First-principles data

Compound & Space group & Case & Functional & Remark & Result \\
\hline
KLi$_{4}$NbO$_{5}$ & P-1 & interstitial hydrogen atom & r2SCAN with HSE06 band edges & further charges may be stable & zero-phonon line for hole capture in charge state -1 3.48 eV; relaxation energy for hole capture in charge state -1 2.27 eV; average phonon energy ⟨ħω⟩ for hole trapping at a defect of charge -1 40 meV; S (Huang–Rhys, lower bound) for h⁺ capture at q = -1 57.3; classical barrier for nonradiative hole capture in charge state -1 0.16 eV; PL band maximum ħω_max for radiative capture of a VBM hole in charge state -1 1.22 eV \\
TiV2C & Cmcm & (021) surface, ending in Ti over V & r2SCAN & - & surface energy 2.57 J/m² \\
rock-salt lead(II) selenide & - & selenium-on-lead antisite & r2SCAN+rVV10 with HSE06 band edges & - & (0/2-) defect level above the top of the valence band 0.18 eV; (0/2-) defect level below the bottom of the conduction band 0.54 eV \\
La8SnBi5 & I-4 & (110) surface, ending in half a plane of Bi over La & r2SCAN+rVV10 & - & γ$_{avg}$ 0.94 J/m²; mean direction-averaged surface stress (tensile positive) 0.4 N/m \\